DFT results

Calculations on In at the Sn position (InSn) in SnGe4C (P3m1, no. 156) (on 1 of 4 sublattice sites) with DFT-PBEsol yield a density of states within about 0.4 eV of the Fermi energy of 0.199 states/eV per atom. With DFT-PBE, we obtain for neutral interstitial O (O_i) in Sn2CuAg5 (Pmm2, no. 25) (supercell of 32 atoms) a density of states within about 0.4 eV of the Fermi energy of 0.267 states/eV per atom.